Compound; Case; Method; Remark; Bond length Cl-H [Å]; Bond length Cl-Ru (to the surface) [Å]; Height above the adsorbate-free surface's top heavy atom [Å]
bare RuAl(110); Cl atom (bonded to H, and to Ru of the surface) of intact adsorbed HCl, coverage 1.00 per nm²; r2SCAN+rVV10; at best metastable, as a reacted form is lower; 1.29; 2.56; 2.7